Calculated properties

## non-crystalline SiO2 with 4.1 surface OH groups per square nanometer, reaction O-H* + HfCp(NMe2)3 → O-Hf(C5H5)(NMe2)2* + HNMe2 (HfCp(NMe2)3 = (cyclopentadienyl)tris(dimethylamido)hafnium) at a full inhibitor layer of acetic acid (bound by AcOH + OH* → C2H3O2* + H2O; 3.4 per nm²), less one molecule per cell,, 1.45 nm² cell, gas at 10 Pa
transition-state theory on optB88-vdW//r2SCAN+rVV10 results
remark: not checked against measurements; from a constrained structure, not a true saddle; one patch of a glass that a learned potential made; the slab has a lower form; with estimated vibrations
base-10 logarithm of the per-site net rate in s⁻¹ at 150 °C, assuming no competing reactions: 1.7
base-10 logarithm of the per-site net rate in s⁻¹ at 250 °C, assuming no competing reactions: 0.4
base-10 logarithm of the per-site net rate in s⁻¹ at 350 °C, assuming no competing reactions: -0.5

## Ru(0001) (clean surface), reaction Hf(NO3)4 → HfN4O12* (with its ring open) at a full inhibitor layer of (dimethylamino)trimethylsilane (bound by SiMe3(NMe2) → SiC5H14N* + ½ H2; 1.9 per nm²), 1.57 nm² cell, gas at 10 Pa
transition-state theory on r2SCAN+rVV10 results
remark: not checked against measurements; from a constrained structure, not a true saddle; other bonds change too; the adsorbed precursor is ionized, so this holds only at about one per cell; the inhibitors move aside, over an unknown barrier; the rate leaves out the wait in a deeper state, so may be far too fast; the top may be a constrained point on the way into the layer; with estimated vibrations
base-10 logarithm of the per-site net rate in s⁻¹ at 150 °C, assuming no competing reactions: 4.1
base-10 logarithm of the per-site net rate in s⁻¹ at 250 °C, assuming no competing reactions: 4.0
base-10 logarithm of the per-site net rate in s⁻¹ at 350 °C, assuming no competing reactions: 4.0

## a-Si3N4 surface bearing 4.3 NH2 groups and 4.3 NH groups per nm², reaction [C2H3O2]* + Ru(EtCp)(dmpd) → dmpd* + [C2H3O2]Ru(EtCp) (Ru(EtCp)(dmpd) = (2,4-dimethylpentadienyl)(ethylcyclopentadienyl)ruthenium) at a full inhibitor layer of acetic acid (bound by AcOH + NH2* → C2H3O2* + NH3; 4.3 per nm²), 1.16 nm² cell, gas at 10 Pa
transition-state theory on r2SCAN+rVV10 results
remark: not checked against measurements; from a constrained structure, not a true saddle; its edge-sharing tetrahedra may be unusually reactive; one patch of a glass that a learned potential made; the final products' energy is unknown; the slab has a lower form; with estimated vibrations
base-10 logarithm of the per-site net rate in s⁻¹ at 150 °C, assuming no competing reactions: -57.4
base-10 logarithm of the per-site net rate in s⁻¹ at 250 °C, assuming no competing reactions: -46.6
base-10 logarithm of the per-site net rate in s⁻¹ at 350 °C, assuming no competing reactions: -39.2

## amorphous TiO2 with 4.1 OH per nm², reaction O-[C6H11]* + MoO2Cl2 → O-MoOCl2(O[C6H11])* at a full inhibitor layer of 3-hexyne (bound by hexyne + H* → C6H11*; 2.7 per nm²), less one molecule per cell,, 1.46 nm² cell, gas at 10 Pa
transition-state theory on HSE06-D3(BJ)//r2SCAN+rVV10 results
remark: not checked against measurements; one patch of a glass that a learned potential made; the product can fall back, so it assumes a further step that takes 1 s; with estimated vibrations
base-10 logarithm of the per-site net rate in s⁻¹ at 250 °C, assuming no competing reactions: -5.7
base-10 logarithm of the per-site net rate in s⁻¹ at 400 °C, assuming no competing reactions: -5.1
base-10 logarithm of the per-site net rate in s⁻¹ at 550 °C, assuming no competing reactions: -6.6

## clean TiN(100), reaction [C4H9O3P]H* + Ru(EtCp)(dmpd) → [C4H9O3P]Ru(EtCp)* + Hdmpd (Ru(EtCp)(dmpd) = (2,4-dimethylpentadienyl)(ethylcyclopentadienyl)ruthenium) at a full inhibitor layer of butylphosphonic acid (bound by BuPO3H2 → PC4H10O3* + ½ H2; 5.6 per nm²), 1.78 nm² cell, gas at 10 Pa
transition-state theory on optB88-vdW//r2SCAN+rVV10 results
remark: not checked against measurements; from a constrained structure, not a true saddle; its electronic state is in doubt; the final products' energy is unknown; with estimated vibrations
base-10 logarithm of the per-site net rate in s⁻¹ at 150 °C, assuming no competing reactions: -98.8
base-10 logarithm of the per-site net rate in s⁻¹ at 250 °C, assuming no competing reactions: -80.2
base-10 logarithm of the per-site net rate in s⁻¹ at 350 °C, assuming no competing reactions: -67.5

## amorphous Al2O3 with 7.2 OH per nm², reaction PH3 → PH2* + H*, 1.11 nm² cell, gas at 10 Pa
transition-state theory on r2SCAN+rVV10 results
remark: this method missed its lab check on sticking probabilities; includes a surface proton's move; one patch of a glass that a learned potential made; the product can fall back, so it assumes a further step that takes 1 s; the slab has a lower form; with estimated vibrations
base-10 logarithm of the per-site net rate in s⁻¹ at 150 °C, assuming no competing reactions: -28.1
base-10 logarithm of the per-site net rate in s⁻¹ at 250 °C, assuming no competing reactions: -24.8
base-10 logarithm of the per-site net rate in s⁻¹ at 350 °C, assuming no competing reactions: -22.6
base-10 logarithm of the per-site net rate in s⁻¹ at 450 °C, assuming no competing reactions: -20.9

## bare W(110), reaction HfI4 → HfI3* + I* at a full inhibitor layer of acetylacetone (enol) (bound by Hacac → C5H7O2* + ½ H2; 2.7 per nm²), less one molecule per cell,, 1.48 nm² cell, gas at 10 Pa
transition-state theory on r2SCAN+rVV10 results
remark: not checked against measurements; the product can fall back, so it assumes a further step that takes 1 s; with estimated vibrations
base-10 logarithm of the per-site net rate in s⁻¹ at 150 °C, assuming no competing reactions: -6.6
base-10 logarithm of the per-site net rate in s⁻¹ at 250 °C, assuming no competing reactions: -5.2
base-10 logarithm of the per-site net rate in s⁻¹ at 350 °C, assuming no competing reactions: -4.2

## amorphous HfO2 with 6.7 OH per nm², reaction RuCp2 → Ru(C5H5)* + C5H5* (RuCp2 = bis(cyclopentadienyl)ruthenium), 1.19 nm² cell, gas at 10 Pa
transition-state theory on ωB97M-V//r2SCAN+rVV10 results
remark: r2SCAN+rVV10 missed its lab check on sticking probabilities; a higher saddle may lie on the way; a lower path may exist; crowded by its periodic images; one patch of a glass that a learned potential made; the product can fall back, so it assumes a further step that takes 1 s; the saddle covers only part of the step; the saddle may be that of another motion; with estimated vibrations
base-10 logarithm of the per-site net rate in s⁻¹ at 150 °C, assuming no competing reactions: -26.0
base-10 logarithm of the per-site net rate in s⁻¹ at 250 °C, assuming no competing reactions: -23.2
base-10 logarithm of the per-site net rate in s⁻¹ at 350 °C, assuming no competing reactions: -21.7
base-10 logarithm of the per-site net rate in s⁻¹ at 450 °C, assuming no competing reactions: -20.5

## Mo(110) (clean surface), reaction SiH3(NiPr2) → SiH3* + NiPr2* (SiH3(NiPr2) = (diisopropylamino)silane) at a full inhibitor layer of butanethiol (bound by BuSH → C4H9S* + ½ H2; 5.9 per nm²), 1.54 nm² cell, gas at 10 Pa
transition-state theory on r2SCAN+rVV10 results
remark: not checked against measurements; a structure isn't fully relaxed; from a constrained structure, not a true saddle; the final products' energy is unknown; the inhibitors move aside, over an unknown barrier; with estimated vibrations
base-10 logarithm of the per-site net rate in s⁻¹ at 150 °C, assuming no competing reactions: -68.2
base-10 logarithm of the per-site net rate in s⁻¹ at 250 °C, assuming no competing reactions: -55.5
base-10 logarithm of the per-site net rate in s⁻¹ at 350 °C, assuming no competing reactions: -46.8

## non-crystalline Ta2O5 with 4.7 surface OH groups per square nanometer, reaction Ru(EtCp)(NC4H4) → RuC11H13N(H)* (in which the surface's O-H bond parts, with what it took from the surface in brackets; Ru(EtCp)(NC4H4) = (ethylcyclopentadienyl)(pyrrolyl)ruthenium), 1.27 nm² cell, gas at 10 Pa
transition-state theory on rev-vdW-DF2//r2SCAN+rVV10 results
remark: this method missed its lab check on sticking probabilities; no saddle was found; one patch of a glass that a learned potential made; the path is probably at a poor site; the product can fall back, so it assumes a further step that takes 1 s; the slab has a lower form
base-10 logarithm of the per-site net rate in s⁻¹ at 150 °C, assuming no competing reactions: -2.4
base-10 logarithm of the per-site net rate in s⁻¹ at 250 °C, assuming no competing reactions: -2.1
base-10 logarithm of the per-site net rate in s⁻¹ at 350 °C, assuming no competing reactions: -3.2
base-10 logarithm of the per-site net rate in s⁻¹ at 450 °C, assuming no competing reactions: -4.8